Calculations on the reaction Ir(MeCp)(chd)* + O* → Ir(cyclo[C(CH2)CHCHCHCH])(chd)* + OH* on Ir(211) precovered with 7.7 O per nm² (1.82 nm² cell, chd: 1,3-cyclohexadiene) with r²SCAN+rVV10//rev-vdW-DF2 (remark: the same calculation in rev-vdW-DF2 missed its lab check on clean surfaces' barriers; an adsorbate's ring lies on the surface, and has nearly left its metal; an adsorbed state may be short-lived; the barrier may be too low, as DFT didn't follow the whole path) yield an activation barrier from the separately adsorbed reactants of 0.74 eV.